Computed values

formula  functional  remark  298 K reaction enthalpy [kJ/mol]
the gas-phase oxygen transfer Ir(EtCp)(CO) + N2O → IrO(EtCp)(CO) + N2  PBE0-D3(BJ)//ωB97X-D3(BJ)  the same calculation in ωB97M-V missed its lab check on transition metals' reaction enthalpies; strong spin-orbit coupling is left out  -209.7